First-principles data

Formula; Symmetry; Case; Method; Remark; Overall reaction energy, normalized per atom removed [eV]
NiCl2(10-14) surface; -; reaction Ni* + 2 Cl* + 2 CH3COOH(g) → Ni vacancy + Ni(CH3COO)2(g) + 2 HCl(g) at a top Ni atom (originally bonded to 5 Cl), in-plane supercell area: 1.44 nm2; RPBE//r2SCAN+rVV10; "r2SCAN+rVV10 missed its lab check on which materials etch; a structure isn't fully relaxed; another spin state is close in energy"; 1.76
fluorinated monoclinic ZrO2(-111), with 18.0 F per nm²; -; "reaction Zr* + 4 F* + 3 Si(CH3)3(OCH3)(g) → Zr vacancy + ZrF(OCH3)3(g) + 3 SiF(CH3)3(g) at a top Zr atom (originally bonded to 6 F; already out on the surface, 6.4 Å from its lattice site), in a rebuilt form of the surface, 1.33 nm² cell"; rev-vdW-DF2//r2SCAN+rVV10; "r2SCAN+rVV10 missed its lab check on which materials etch; the surface has many rebuilt forms, and lower ones may exist; the surface is metastable, as it has a lower form"; 1.77
MgF2(110) surface; -; reaction Mg* + 2 F* + CH3CN(g) → Mg vacancy + MgF2(CH3CN)(g) at a top Mg atom (originally bonded to 5 F), in-plane supercell area: 1.58 nm2; RPBE//r2SCAN+rVV10; not checked against measurements; 3.50
bulk LaCl3; P63/m; etch reaction LaCl3(s) + DME(g) → LaCl3(DME)(g) (DME = 1,2-dimethoxyethane); rev-vdW-DF2//r2SCAN+rVV10; only r2SCAN+rVV10 has a lab check's verdict; 1.46
Fe(110) with one atom added on the surface; -; reaction Fe* + 2 HCl(g) + TMEDA(g) → FeCl2(TMEDA)(g) + H2(g) (TMEDA = tetramethylethylenediamine) at the added Fe atom (originally bonded to 4 Fe), in-plane supercell area: 1.44 nm2; RPBE//r2SCAN+rVV10; not checked against measurements; -1.56
NiF2(110) surface; -; reaction Ni* + 2 F* + HI(g) → Ni vacancy + NiFI(g) + HF(g) at a top Ni atom (originally bonded to 5 F), in-plane supercell area: 1.20 nm2; RPBE//r2SCAN+rVV10; r2SCAN+rVV10 missed its lab check on which materials etch; 1.89
bulk MnCl2; R-3m; etch reaction MnCl2(s) + 2 C2H6(g) → Mn(C2H5)2(g) + 2 HCl(g); r2SCAN+rVV10; -; 7.00
β-ZrF4(100) with one ZrF4 adunit; -; reaction Zr* + 4 F* + 2 H2O(g) → ZrF2(OH)2(g) + 2 HF(g) at the added Zr atom (originally bonded to 6 F), in-plane supercell area: 1.54 nm2; HSE06-D3(BJ)//r2SCAN+rVV10; r2SCAN+rVV10 missed its lab check on which materials etch; 2.64
crystalline SnF4; I4/mmm; etch reaction SnF4(s) + 2 CH3CN(g) → SnF4(CH3CN)2(g); RPBE//r2SCAN+rVV10; only r2SCAN+rVV10 has a lab check's verdict; -0.35
MgCl2(10-14) surface; -; reaction Mg* + 2 Cl* + CH3SH(g) → Mg vacancy + MgCl(SCH3)(g) + HCl(g) at a top Mg atom (originally bonded to 5 Cl), in-plane supercell area: 1.56 nm2; ωB97M-V//r2SCAN+rVV10; r2SCAN+rVV10 missed its lab check on which materials etch; 4.29
GaF3(01-12) with one added GaF3 unit; -; reaction Ga* + 3 F* + 2 SiI4(g) → GaFI2(g) + 2 SiFI3(g) at the added Ga atom (originally bonded to 6 F), in-plane supercell area: 2.01 nm2; r2SCAN+rVV10; this method missed its lab check on which materials etch; 0.65
crystalline HfF4; C2/c; etch reaction HfF4(s) + 2 THF(g) → HfF4(THF)2(g); HSE06-D3(BJ)//r2SCAN+rVV10; only r2SCAN+rVV10 has a lab check's verdict; 0.59
crystalline CuCl; F-43m; etch reaction CuCl(s) + Hdmae(g) → Cu(dmae)(g) + HCl(g) (dmae = 2-dimethylaminoethoxide); HSE06-D3(BJ)//r2SCAN+rVV10; only r2SCAN+rVV10 has a lab check's verdict; 3.56
crystalline LaF3; P-3c1; etch reaction LaF3(s) + 3 Htfac(g) → La(tfac)3(g) + 3 HF(g) (tfac = trifluoroacetylacetonate); RPBE//r2SCAN+rVV10; only r2SCAN+rVV10 has a lab check's verdict; 2.18
fluorinated rutile SnO2(110), with 9.3 F per nm²; -; reaction Sn* + 4 F* + 3 Al(CH3)3(g) → Sn vacancy + SnF(CH3)3(g) + 3 AlF(CH3)2(g) at a top Sn atom (originally bonded to 5 O and 1 F), 1.29 nm² cell; RPBE//r2SCAN+rVV10; "r2SCAN+rVV10 missed its lab check on which materials etch; sensitive to the slab's thickness"; -1.49
fluorinated α-Al2O3(0001) with 10.2×10¹⁴ F/cm²; -; reaction Al* + 3 F* + 2 CF3COOH(g) → Al vacancy + AlF(CF3COO)2(g) + 2 HF(g) at a top Al atom (originally bonded to 3 F and 3 O), rebuilt surface structure, A_cell = 1.37 nm²; RPBE//r2SCAN+rVV10; "r2SCAN+rVV10 missed its lab check on which materials etch; the surface has many rebuilt forms, and lower ones may exist"; 3.00
ScF3(100) surface at a six-coordinate site; -; reaction Sc* + 3 F* + 2 CH3OH(g) → Sc vacancy + ScF(OCH3)2(g) + 2 HF(g) at a top Sc atom (originally bonded to 6 F), in-plane supercell area: 1.62 nm2; RPBE//r2SCAN+rVV10; "r2SCAN+rVV10 missed its lab check on which materials etch; includes a rearrangement of the surface; the vacancy's form may be peculiar to r2SCAN+rVV10"; 5.29
clean MgO(100); -; reaction Mg* + 2 Hdmae(g) → Mg vacancy holding 2 H + Mg(dmae)2(g) (dmae = 2-dimethylaminoethoxide) at a top Mg atom (originally bonded to 5 O), in-plane supercell area: 1.41 nm2; rev-vdW-DF2//r2SCAN+rVV10; r2SCAN+rVV10 missed its lab check on which materials etch; 1.29
crystalline CuBr; F-43m; etch reaction CuBr(s) + 2 pyridine(g) → CuBr(py)2(g) (py = pyridine); HSE06-D3(BJ)//r2SCAN+rVV10; only r2SCAN+rVV10 has a lab check's verdict; 0.33
α-AlF3(01-12) decorated with a single added AlF3 unit; -; reaction Al* + 3 F* + 2 Hacnac(g) → AlF(acnac)2(g) + 2 HF(g) (acnac = 4-iminopent-2-en-2-olate) at the added Al atom (originally bonded to 5 F), in-plane supercell area: 1.92 nm2; HSE06-D3(BJ)//r2SCAN+rVV10; r2SCAN+rVV10 missed its lab check on which materials etch; 2.29
HfF4(-111); -; reaction Hf* + 4 F* + SiH4(g) → Hf vacancy + HfHF3(g) + SiH3F(g) at a top Hf atom (originally bonded to 6 F), 1.78 nm² cell; r2SCAN+rVV10; this method missed its lab check on which materials etch; 3.96
YF3(010) with one added YF3 unit; -; reaction Y* + 3 F* + HCl(g) → YF2Cl(g) + HF(g) at the added Y atom (originally bonded to 6 F), in-plane supercell area: 1.66 nm2; RPBE//r2SCAN+rVV10; r2SCAN+rVV10 missed its lab check on which materials etch; 1.96
crystalline Cu2O; Pn-3m; etch reaction 1/2 Cu2O(s) + HCl(g) + TMEDA(g) → CuCl(TMEDA)(g) + 0.5 H2O(g) (TMEDA = tetramethylethylenediamine); rev-vdW-DF2//r2SCAN+rVV10; only r2SCAN+rVV10 has a lab check's verdict; -0.52
PbF2 (β polymorph), (111) surface; -; reaction Pb* + 2 F* + 2 SiCl4(g) → Pb vacancy + PbCl2(g) + 2 SiFCl3(g) at a top Pb atom (originally bonded to 7 F), in-plane supercell area: 1.35 nm2; r2SCAN+rVV10; "this method missed its lab check on which materials etch; may include a rearrangement of the surface; the vacancy's form may be peculiar to r2SCAN+rVV10"; 0.93